formula  symmetry  theory  energy above the convex hull [meV/atom]  cohesive energy [eV/atom]  crystallographic density Dx [g/cm³]  heat of formation with spin-orbit effects included [eV/atom]
BaSn2O3  Imma  r2SCAN  98  4.80  5.44  -1.948